Simulation summary

When an O atom (bonded to H and C) of intact adsorbed acetic acid on bare Ir(111) (coverage 0.98 per nm²) is calculated with r2SCAN ΔSCF on r2SCAN+rVV10 geometries (remark: not checked against measurements), the XPS chemical shift of O 1s vs. O bonded to H and C in the free AcOH molecule, corrected by adding the adsorbate-free surface's work function is -1.46 eV, the initial-state part of the O 1s shift (relative to O bonded to H and C in gaseous AcOH, after adding the adsorbate-free surface's work function) is 1.54 eV and the final-state (screening) part of the O 1s shift (relative to O bonded to H and C in gaseous AcOH, after adding the adsorbate-free surface's work function) is -3.00 eV.
When an O atom (bonded to 2 Si at 1.64 Å with an angle of 149°; 1.6 Å from the defect's centre; at the Si/SiO2 interface at the channel's lower face) at a Si dangling bond (backed by two Si and one O) (charge 0; spin moment 1 μB; 0.5 Å into the Si from the Si/SiO2 interface at the channel's lower face) in a stack of HfO2/SiO2/(001) Si heterostructure is calculated with HSE06 ΔSCF (remark: atoms' shifts narrowly missed their lab check; one small model of the interface; the mean of any spin-split line), the O 1s core-level shift relative to the same atom in the defect-free structure is -0.08 eV.
When an O atom (neighbours Ga at 1.96 Å (which has 5 O), Ga at 2.07 Å (5 O), In at 2.21 Å (5 O), In at 2.22 Å (6 O); 3.74 Å from the defect) at interstitial H (charge -1; as H on metal; nearest metals Ga at 1.7 Å, Zn at 1.8 Å, Ga at 2.9 Å, Zn at 2.9 Å and Ga at 3.2 Å) in non-crystalline InGaZnO4 is calculated with HSE06 ΔSCF on r2SCAN geometries (remark: not checked against measurements; a learned potential made the glass; usually not the lowest form at this charge; without the cell's charged background, about 0.2 eV higher per unit of positive charge), the O 1s core-level shift (CLS) from the mean O binding energy in the pristine film is -0.11 eV.
We ran PBEsol ΔSCF on r2SCAN+rVV10 geometries on an O atom (bonded to C, and to Al of the surface) of intact adsorbed HCOOH on Al2O3 (amorphous, 7.2 surface F per nm²) (coverage 0.90 per nm²) (remark: not checked against measurements; one small patch, and a learned potential made the glass; the surface is metastable, as it has a lower form) and found that its chemical shift ΔEb of the oxygen 1s binding energy relative to oxygen bonded to carbon in HCOOH vapour is 1.50 eV.
We ran PBEsol ΔSCF on r2SCAN geometries on interstitial N in HfZrO4 in Pc (polar orthorhombic phase, Hf and Zr in alternate (001) planes, charge +3, atom: O with 1 N at 1.43 Å, 2 Hf at 2.17 to 2.61 Å and 1 Zr at 2.39 Å, 1.4 Å from the defect) (remark: such values missed their lab check) and found that its O 1s binding energy shift with respect to the corresponding site in the pristine bulk is 3.39 eV and its O 1s core-level binding energy shift relative to the average over O sites in the perfect crystal is 3.17 eV.
We ran HSE06 ΔSCF on r2SCAN+rVV10 geometries on an O atom (in C8H21HfO4; bonded to H, C and Hf; donating an H bond to O) of reacted Hf(OEt)4 (turned into C8H21HfO4 (with H from the slab, on O)) on silanol-terminated SiO2 (α-cristobalite, (101) face) with 4.9 single ≡Si–OH sites per nm² (coverage 0.61 per nm²) (remark: not checked against measurements; other products may be lower) and found that its core-level O 1s binding-energy shift (relative to O bonded to C and Hf in gaseous Hf(OEt)4) is 2.12 eV.
When an O atom (neighbours Zn at 1.95 Å (which has 4 O), Zn at 2.12 Å (4 O), In at 2.13 Å (5 O), In at 2.15 Å (5 O)) in amorphous In-Zn oxide (In:Zn = 1:3) (defect-free, quenched sample 3) is calculated with HSE06 ΔSCF on r2SCAN geometries (remark: not checked against measurements; a learned potential made the glass), the O 1s core-level shift (CLS) from the mean O binding energy in the pristine film is -0.01 eV.
When an O atom (bonded to 3 Al at 1.78 to 1.94 Å; 3.5 Å from the defect's centre; 3.7 Å into the amorphous Al2O3 from the interface) at an O vacancy (charge 0; 4.4 Å into the amorphous Al2O3 from the interface) in a stack of amorphous Al2O3 on amorphous SiO2 is calculated with HSE06 ΔSCF (remark: atoms' shifts narrowly missed their lab check; one small model of the interface; includes a wider rearrangement of the stack; atoms move off their sites), the oxygen 1s binding energy minus its average over the interior of the amorphous Al2O3 lacking the defect is 0.23 eV.
When the O atom (of those within 4 Å) whose 1s level changes most at an O vacancy holding one H (charge -1; with two electrons trapped on metals) in non-crystalline Ga2O3 is calculated with r2SCAN ΔSCF (remark: not checked against measurements; a learned potential made the glass; without the cell's charged background, about 0.2 eV higher per unit of positive charge; some sites include a lasting rearrangement of the glass; most sites are probably less stable than at charge +1), the site-averaged O 1s CLS (12 sites, site BE minus mean O BE in the defect-free film) is -0.39 eV, the Eb(O 1s, lowest of 12 sites) − Eb(O 1s, defect-free film mean) is -1.07 eV and the O 1s binding energy minus its mean over O atoms in the defect-free film, highest of 12 sites is 0.50 eV.
We ran LAK ΔSCF on r2SCAN geometries on an O atom (neighbours Zn at 1.93 Å (which has 4 O), In at 2.04 Å (5 O), In at 2.20 Å (6 O)) in a-In–Ga–Zn–O with cation ratio In:Ga:Zn = 1:2:1 (defect-free, quenched sample 1) (remark: not checked against measurements; a learned potential made the glass) and found that its O 1s core-level shift (CLS) from the mean O binding energy in the pristine film is -0.54 eV.
We ran HSE06 ΔSCF on an O atom (bonded to 2 Hf at 2.02 to 2.37 Å and 1 Zr at 2.05 Å; 4.2 Å from the defect's centre; 2.9 Å into the orthorhombic Hf0.5Zr0.5O2 from the interface) at interstitial H (charge -1; 4.1 Å into the orthorhombic Hf0.5Zr0.5O2 from the interface) in a stack of orthorhombic Hf0.5Zr0.5O2(100) film on an amorphous SiO2 substrate (remark: atoms' shifts narrowly missed their lab check; one small model of the interface; the alloy is an ordered stand-in) and found that its O 1s core-level shift relative to the same atom in the defect-free structure is -0.06 eV.
We ran LAK ΔSCF on r2SCAN geometries on an O atom (neighbours Ga at 1.95 Å (which has 5 O), In at 2.12 Å (6 O), In at 2.18 Å (6 O), In at 2.18 Å (6 O)) in a-In–Ga–Zn–O with cation ratio In:Ga:Zn = 3:1:1 (defect-free, quenched sample 3) (remark: not checked against measurements; a learned potential made the glass) and found that its O 1s core-level shift (CLS) from the mean O binding energy in the pristine film is -0.07 eV.
We ran r2SCAN ΔSCF on HSE06 geometries on an O atom (bonded to 1 Al at 1.88 Å, 1 Ga at 1.90 Å and 2 Zn at 2.01 to 2.06 Å; 0.2 Å into the amorphous Al2O3 from the interface) in a stack of amorphous Al2O3 on amorphous InGaZn4O7 (remark: atoms' shifts narrowly missed their lab check; one small model of the interface; includes this model's interface dipole) and found that its core-level shift (CLS) of O 1s from its mean binding energy at interior sites of the amorphous InGaZn4O7 is 0.92 eV.
When a surface O atom (bonded to 3 La, and to Hf of the adsorbate; 0.5 Å above the adsorbate-free surface's top heavy atom) beside the adsorbed product of the step HfCl4 → HfCl3* + Cl* on bare hexagonal La2O3(0001) (coverage 0.83 per nm²) is calculated with r2SCAN ΔSCF on r2SCAN+rVV10 geometries (remark: its lab check passed, but had no case like this; the substrate's O line converged slowly; the product may have lower forms; a little less sure, as it converged slowly), the ΔEB(O 1s) relative to the substrate line is 1.04 eV and the relaxation contribution to the O 1s chemical shift with respect to the substrate peak is 0.32 eV.
When C on Si's site next to O on C's site in 4H-SiC in P63mc (4H polytype, charge +2, on the Si site with 4 C at 1.88 to 1.89 Å and the C site with 4 Si at 1.88 to 1.90 Å, atom: O with 3 Si at 1.84 Å, part of the defect) is calculated with r2SCAN ΔSCF (remark: such values missed their lab check), the O 1s BE shift referenced to the oxygen-on-carbon defect with charge +2 is -0.42 eV, the O 1s BE shift due to initial-state effects, relative to the O-on-C defect at q = +2 is -0.96 eV and the final-state relaxation contribution to the O 1s BE shift (reference: O on the C sublattice at charge +2) is 0.54 eV.
We ran HSE06 ΔSCF on an O atom (bonded to 2 Si at 1.61 to 1.62 Å with an angle of 158°; 3.3 Å from the defect's centre; 0.7 Å into the amorphous SiO2 from the interface) at an N dangling bond (backed by two Si) with O in place of the N (charge 0; 1.9 Å into the amorphous SiO2 from the interface) in a stack of nitrided SiO2 on Si(001) (remark: atoms' shifts narrowly missed their lab check; one small model of the interface) and found that its oxygen 1s binding energy minus its average over the interior of the amorphous SiO2 lacking the defect is -0.81 eV.